Simulation summary

AlCrO<sub>2</sub>Cl<sub>2</sub> (Pmm2), uniaxial strain ε = +1.5% along [010] by HSE06 -> magnetization M 0.5 μB per atom
NiCo<sub>3</sub>Fe<sub>4</sub> (Cmmm) by LDA (VWN) -> DOS within ~0.2 eV of E<sub>F</sub> 1.101 states/eV per atom, spin polarisation near the Fermi level -71.50 %, largest local magnetic moment (spin contribution) 2.709 Bohr magnetons